| formula | space group | theory | result |
|---|---|---|---|
| orthorhombic PbGe2 | Imm2 | optB88-vdW | formation energy 0.20 eV/atom |
| orthorhombic Ti2VZn | Cmmm | optB88-vdW | volume 15.3 Å³/atom |
| PtRh3 | Pmm2 | DFT-LDA | formation energy 0.05 eV/atom |
| hexagonal WVRu6 | P-6m2 | r²SCAN+D3(BJ)+SOC | density of states within about 0.2 eV of the Fermi level 1.237 states/eV per atom |